Simulation summary

Crystal	Space group	Case	Method	Result	lab value
Pb₃GeSn₂	Imm2	+1.5% shear strain between [100] and [010]	PET-OMAD-S (machine-learned potential)	elastic strain energy 0.219 meV/atom; shear component of the stress tensor 0.132 GPa	-
Y2O3	P42/nnm	-	r2SCAN	theoretical VBM–CBM gap 0.00 eV	Y2O3 (cubic, Ia-3): band gap = 5.6 eV